HfMn2 (P63/mmc) / r²SCAN / E_f: -0.17 eV atom⁻¹
LaAg3Au (P21/m) / r²SCAN / E_f: -0.37 eV atom⁻¹
Cs2Hg3Se4 (Ibam) / r2SCAN+rVV10 / E_f: -0.75 eV atom⁻¹
calcium peroxide (I4/mmm) / r2SCAN0 / E_f: -2.05 eV atom⁻¹; vs lab value: formation enthalpy -157.5 kcal/mol